Simulation summary

We ran DFT (LDA) on MgPd$_2$Ga$_2$Sn [R3m, #160] and found that its ρ$_{calc}$ is 7.50 g cm⁻³ and its electronic DOS g(E$_F$) is 0.35 per eV per atom.

We ran DFT-r2SCAN on YZr$_2$AlN [Cmcm, #63] and found that its formation energy per atom is -0.98 eV per atom.

We ran a fit to the RPA's screening (on r²SCAN's bands) on Na$_2$MgCl$_4$ [Pbam, #55] and found that its inverse screening length is 1.27 Å⁻¹.

We ran r²SCAN+rVV10 on TlCuS [P4/nmm, #129] and found that its ρ$_{calc}$ is 8.11 g cm⁻³, its energy above the convex hull of competing phases is 19 meV/atom and its cohesive energy is 3.52 eV per atom.